First-principles data

formation of Zn(C2H5)* and hfac* from Zn(C2H5)(hfac)* on the Ir(111) substrate, hfac: hexafluoroacetylacetonate | harmonic transition-state theory on r2SCAN+rVV10//rev-vdW-DF2 (remark: the same calculation in rev-vdW-DF2 missed its lab check on barriers) | log10 of the forward rate constant in s⁻¹ at 200 °C 7.6 | log10 of the forward rate constant in s⁻¹ at 300 °C 8.6 | log10 of the forward rate constant in s⁻¹ at 400 °C 9.3 | log10 of the reverse rate constant in s⁻¹ at 300 °C, per site at unit coverages 11.1 | log₁₀ of the surface reaction probability per collision from the gas phase at 300 °C 0.0
conversion of surface-bound SiI3N(C(CH3)(NCH(CH3)2))(CH(CH3)2) to surface-bound SiI2N(C(CH3)(NCH(CH3)2))(CH(CH3)2) plus one iodine adatom on the cobalt/silicon-terminated (100) face of CoSi | harmonic transition-state theory on r2SCAN+rVV10//rev-vdW-DF2 (remark: the same calculation in rev-vdW-DF2 missed its lab check on barriers; an adsorbate has partly split; a lower, chelated state may have been missed; only an estimate, as no saddle converged; the slab's lower magnetic state isn't used) | log10 of the forward rate constant in s⁻¹ at 200 °C 11.2 | log10 of the forward rate constant in s⁻¹ at 300 °C 11.4 | log10 of the forward rate constant in s⁻¹ at 400 °C 11.5
reaction Mo(C6H6)* → Mo* + C6H6* on Mo(110) precovered with 4.5 CN per nm², surface cell area 1.12 nm² | harmonic transition-state theory on RPBE//rev-vdW-DF2 (remark: the layer rearranges into a higher form than its reference, and a lower one may exist; only an estimate, as no saddle converged) | log10 of the forward rate constant in s⁻¹ at 200 °C -16.7 | log10 of the forward rate constant in s⁻¹ at 300 °C -11.5 | log10 of the forward rate constant in s⁻¹ at 400 °C -7.9 | log10 of the reverse rate constant in s⁻¹ at 300 °C, per site at unit coverages -1.0
decomposition of surface-bound CHCHCHCO to surface-bound CCHCHCO and hydrogen adatom on Rh(111) | harmonic transition-state theory on rev-vdW-DF2 (remark: this method missed its lab check on barriers) | log10 of the forward rate constant in s⁻¹ at 200 °C 10.9 | log10 of the forward rate constant in s⁻¹ at 300 °C 11.3 | log10 of the forward rate constant in s⁻¹ at 400 °C 11.6 | log10 of the reverse rate constant in s⁻¹ at 300 °C, per site at unit coverages 8.0
the reaction Ru(C2H5)Cp(CO)2* → Ru(cyclo[CCHCHCHCH])(C2H5)(CO)2* + H* on Ru(10-11) | harmonic transition-state theory on optB88-vdW//rev-vdW-DF2 (remark: the same calculation in rev-vdW-DF2 missed its lab check on barriers) | log10 of the forward rate constant in s⁻¹ at 200 °C 10.2 | log10 of the forward rate constant in s⁻¹ at 300 °C 10.7 | log10 of the forward rate constant in s⁻¹ at 400 °C 11.0 | log₁₀ of the surface reaction probability per collision from the gas phase at 300 °C 0.0
reaction BC* → B* + C* on Al/Ir-terminated IrAl(110) | harmonic transition-state theory on r2SCAN+rVV10//rev-vdW-DF2 (remark: the same calculation in rev-vdW-DF2 missed its lab check on barriers) | log10 of the forward rate constant in s⁻¹ at 200 °C -0.2 | log10 of the forward rate constant in s⁻¹ at 300 °C 2.2 | log10 of the forward rate constant in s⁻¹ at 400 °C 3.8 | log10 of the reverse rate constant in s⁻¹ at 300 °C, per site at unit coverages 3.0
*CH2OH → *CH2 + *OH on the Si-terminated (10-12) facet of NbSi2 | harmonic transition-state theory on r2SCAN+rVV10//rev-vdW-DF2 (remark: the same calculation in rev-vdW-DF2 missed its lab check on barriers) | log10 of the forward rate constant in s⁻¹ at 200 °C 5.6 | log10 of the forward rate constant in s⁻¹ at 300 °C 7.0 | log10 of the forward rate constant in s⁻¹ at 400 °C 8.0 | log10 of the reverse rate constant in s⁻¹ at 300 °C, per site at unit coverages -7.7
dissociation of Al(CH3CH(CH3)O)I2* into AlI2* and CH3CH(CH3)O* on Al-terminated Al3Ti(110) | harmonic transition-state theory on r2SCAN+rVV10//rev-vdW-DF2 (remark: the same calculation in rev-vdW-DF2 missed its lab check on barriers) | log10 of the forward rate constant in s⁻¹ at 200 °C 3.5 | log10 of the forward rate constant in s⁻¹ at 300 °C 5.1 | log10 of the forward rate constant in s⁻¹ at 400 °C 6.3 | log10 of the reverse rate constant in s⁻¹ at 300 °C, per site at unit coverages 8.5 | log₁₀ of the surface reaction probability per collision from the gas phase at 300 °C 0.0
scission of CH2NH* into CHNH* and H* on the (011) face of IrSi terminated by Si (axes b < a < c) | harmonic transition-state theory on r2SCAN+rVV10//rev-vdW-DF2 (remark: the same calculation in rev-vdW-DF2 missed its lab check on barriers) | log10 of the forward rate constant in s⁻¹ at 200 °C 10.0 | log10 of the forward rate constant in s⁻¹ at 300 °C 10.6 | log10 of the forward rate constant in s⁻¹ at 400 °C 11.0 | log10 of the reverse rate constant in s⁻¹ at 300 °C, per site at unit coverages 6.2 | log₁₀ of the surface reaction probability per collision from the gas phase at 300 °C 0.0
SiHF3(ads) → SiHF2(ads) + F(ads) on hexagonal MoSi2(10-11) (Si termination) | harmonic transition-state theory on r2SCAN+rVV10//rev-vdW-DF2 (remark: the same calculation in rev-vdW-DF2 missed its lab check on barriers) | log10 of the forward rate constant in s⁻¹ at 200 °C 1.5 | log10 of the forward rate constant in s⁻¹ at 300 °C 3.2 | log10 of the forward rate constant in s⁻¹ at 400 °C 4.5 | log₁₀ of the surface reaction probability per collision from the gas phase at 300 °C -9.8